[r2SCAN] Ac2MgO4 (I4/mmm): net magnetic moment = 0.00 μB/atom
[r2SCAN] LiCaBe2Si2 (P-3m1, trigonal): net magnetic moment = 0.00 μB/atom
[r²SCAN+U+rVV10] LiVCl3 (P6322, hexagonal): net magnetic moment = 0.00 μB/atom
[r2SCAN] Li2SnSiS4 (I-42m): net magnetic moment = 0.00 μB/atom
[PBE] AuAsO4 (C2/c, monoclinic): net magnetic moment = 0.00 μB/atom
[r²SCAN+rVV10] LiIrS2 (Pnma, orthorhombic): net magnetic moment = 0.00 μB/atom
[r2SCAN] SrIr2In2 (I4/mmm, tetragonal): net magnetic moment = 0.00 μB/atom
[r²SCAN+rVV10] Li3AlGeO5 (Cm, monoclinic): net magnetic moment = 0.00 μB/atom
[r2SCAN] Co4Be11Si3 (P3m1, trigonal): net magnetic moment = 0.09 μB/atom
[r2SCAN] Ta4SbAs3 (Pmm2, orthorhombic): net magnetic moment = 0.00 μB/atom
[PBE] Y2Rh3Sn5 (Cmc21, orthorhombic): net magnetic moment = 0.00 μB/atom
[r2SCAN] LiLuO2 (C2/c, monoclinic): net magnetic moment = 0.00 μB/atom
[r²SCAN+rVV10] RbPt4Sb2 (Cmcm, orthorhombic): net magnetic moment = 0.00 μB/atom
[r²SCAN+rVV10] CsCuHgSe2 (Cccm, orthorhombic): net magnetic moment = 0.00 μB/atom
[r2SCAN] NaMgI3 (C2/m, monoclinic): net magnetic moment = 0.00 μB/atom
[r²SCAN+D4] Au2TeS (Pmn21, orthorhombic): net magnetic moment = 0.00 μB/atom
[r2SCAN] LuAgSi (P-62m, hexagonal): net magnetic moment = 0.00 μB/atom
[r²SCAN+rVV10] Au3Tl2Te2 (R-3m, rhombohedral): net magnetic moment = 0.00 μB/atom
[rev-vdW-DF2] CaHfS3 (Cmcm): net magnetic moment = 0.00 μB/atom
[PBE] K3NbSe4 (P-421c): net magnetic moment = 0.00 μB/atom
[r2SCAN] U5RuN3 (P4/mmm, tetragonal): net magnetic moment = 1.08 μB/atom
[r2SCAN] NbBeC (P-6m2, hexagonal): net magnetic moment = 0.00 μB/atom
[r²SCAN+rVV10] Ag2PbSiS4 (I-42m): net magnetic moment = 0.00 μB/atom
[r²SCAN+rVV10] Ge3C8F6 (R3): net magnetic moment = 0.00 μB/atom
[r2SCAN] KScW2O8 (C2/m, monoclinic): net magnetic moment = 0.00 μB/atom
[r²SCANh] TlCrF3 (I4/mcm, tetragonal): net magnetic moment = 0.00 μB/atom
[r2SCAN] TaCoOs (P63/mmc, hexagonal): net magnetic moment = 0.00 μB/atom
[PBE] Al2Nb6O11 (P-3m1, trigonal): net magnetic moment = 0.00 μB/atom
[r²SCAN+U] Ba2MnPuO6 (Fm-3m, cubic): net magnetic moment = 0.70 μB/atom
[r2SCAN] RbBa2Ta3O10 (Amm2, orthorhombic): net magnetic moment = 0.00 μB/atom
[r2SCAN] Li4MgCr2H12 (C2/m, monoclinic): net magnetic moment = 0.32 μB/atom
[r²SCAN+U] Ba4MnNbO8 (Cmmm): net magnetic moment = 0.00 μB/atom